DD-PBE0 on HSE06 geometries run on wurtzite GaN (space group P6_3mc), Li replacing Ga, charge 0, spin 1, about Cs symmetry, nucleus: Li with 4 N at 1.91 to 2.33 Å, part of the defect, 2.25 Å from the atom with the most spin finished: isotropic HFCC of ⁷Li = -7.97 MHz, anisotropic ⁷Li hyperfine constant b (A∥ = a + 2b) = -1.34 MHz, nuclear quadrupole coupling constant of lithium-7 = 0.40 MHz, integrated spin magnetization in the atom's Voronoi volume = 0.053 electrons
HSE06 run on InGaZnO4 (space group P2/m), Li replacing Zn, Ga and Zn ordered in rows, charge +1, spin 1, about C1 symmetry, nucleus: Li with 5 O at 1.90 to 2.30 Å, part of the defect, 1.97 Å from the atom with the most spin finished: isotropic HFCC of ⁷Li = -3.17 MHz, anisotropic ⁷Li hyperfine constant b (A∥ = a + 2b) = 1.46 MHz, nuclear quadrupole coupling constant of lithium-7 = -0.14 MHz, integrated spin magnetization in the atom's Voronoi volume = -0.010 electrons, site-projected net spin of s character (PAW sphere) = -0.001 electrons, l = 1 component of the spin population in the atom's PAW sphere = -0.002 electrons